crystal  case  theory  remark  result
H-terminated Si(111) (one H per surface Si atom)  band of the C-H stretch of CH2 bonded to C and N (the higher in wavenumber of 2 such; 3 modes per cell) at the reacting site after the step Si-H* + Hf(NEtMe)4 → Si-Hf(NEtMe)3* + HNEtMe, 1.2 nm² cell  rev-vdW-DF2  not checked against measurements; the product may have lower forms  integrated IR absorption intensity per cell, polarised along the surface normal 4.1 km/mol
single tantalum adatom on a bare TiN(100) surface  -  transition-state theory on rev-vdW-DF2 with r2SCAN+rVV10's prefactor  the same calculation in r2SCAN+rVV10 missed its lab check on barriers; the program warned about an electronic state  single-path hopping rate in the most favourable direction at 25 °C 3.1e+06 s⁻¹; single-path hopping rate in the most favourable direction at 100 °C 4.3e+07 s⁻¹; single-path hopping rate in the most favourable direction at 250 °C 8.6e+08 s⁻¹; single-path hopping rate in the most favourable direction at 400 °C 4.6e+09 s⁻¹
a vacancy of Pb at the 180° domain wall on (100) in tetragonal PbTiO3  with a and b clamped to SrTiO3, charge -2, defect at (0, 0, 0) of the non-polar parent's cell, one defect per 65 Å² of wall, wall moving held flat  HSE06 on r2SCAN+rVV10 geometries  not checked against measurements; may not be converged with the cell's length  clean-wall barrier for an equal wall area 0.402 eV
amorphous Al$_{2}$O$_{3}$ with 7.2 F/nm²  reaction AlI* + F* + SiI4(g) → AlI2* + SiFI3(g) at a top Al atom (originally bonded to 2 O and 2 F), 1.11 nm² cell  rev-vdW-DF2//r2SCAN+rVV10  not checked against measurements; a state may be metastable; one patch of a glass that a learned potential made; the surface is metastable, as it has a lower form  ΔE$_{uptake}$ of the ligand -0.03 eV
amorphous phase of In-Ga-Zn-O with 2:1:1 cation stoichiometry  O atom (bonded to 1 In and 2 Ga; 3.60 Å from the defect) at interstitial H (charge +1; as a hydroxyl; nearest metals Ga at 2.5 Å, In at 2.6 Å, In at 2.6 Å, Zn at 2.8 Å and In at 2.9 Å)  r2SCAN meta-GGA  not checked against measurements; a learned potential made the glass; without the cell's charged background, about 0.2 eV higher per unit of positive charge; with the core hole its sign may differ  O 1s binding energy shift without final-state effects, relative to the O average in the defect-free film 0.40 eV; initial-state O 1s core-level binding energy shift relative to the same atom in the defect-free structure 0.11 eV
Mo(110)-(2×1) with 0.5 ML of O in threefold hollow sites  surface O atom (bonded to 3 Mo, and to Si of the adsorbate; 0.1 Å above the adsorbate-free surface's top heavy atom) beside intact adsorbed SiMe2(NMe2)2, coverage 0.89 per nm²  RPBE ΔSCF on r2SCAN+rVV10 geometries  its lab check passed, but had no case like this  O 1s BE (vs. E$_{F}$, one-point calibration to experiment) 530.90 eV
methylated amorphous SiO$_{2}$ with 2.8 × 10¹⁴ Si-CH$_{3}$/cm² and 1.4 × 10¹⁴ OH/cm² (SiOCH model)  HfI4 adsorbed, 1.45 nm² cell  transition-state theory on ωB97M-V//r2SCAN+rVV10  not checked against measurements; one patch of a glass that a learned potential made; the slab may have a lower form  Arrhenius desorption activation energy of the intact molecule at 250 °C 1.05 eV; log10 k$_{des}$ (k$_{des}$ in s⁻¹) for desorption of the intact molecule at 150 °C 5.4; log10 k$_{des}$ (k$_{des}$ in s⁻¹) for desorption of the intact molecule at 250 °C 7.8; log10 k$_{des}$ (k$_{des}$ in s⁻¹) for desorption of the intact molecule at 350 °C 9.4; log10 k$_{des}$ (k$_{des}$ in s⁻¹) for desorption of the intact molecule at 450 °C 10.5
amorphous phase of In-Ga-Zn-O with 4:2:3 cation stoichiometry  In atom (bonded to 5 O at 2.06 to 2.20 Å), defect-free, quenched sample 1  LAK on r2SCAN geometries  such values missed their lab check, which had only other elements; a learned potential made the glass  ¹¹⁵In nuclear quadrupole coupling constant (C_Q) -201 MHz